First-principles data

ScTi3N4 [Cmmm]
functional: r2SCAN
V/N: 9.9 Å3/atom

Sn2Si3Ge5 [R3m]
functional: PBEsol
isotropic shear modulus μ (Hill approximation): 38.92 GPa
aggregate Young's modulus Y (VRH): 97.24 GPa
elastic stiffness c11: 116.5 GPa
elastic stiffness c12: 40.88 GPa
elastic stiffness c13: 32.59 GPa
elastic stiffness c33: 137.2 GPa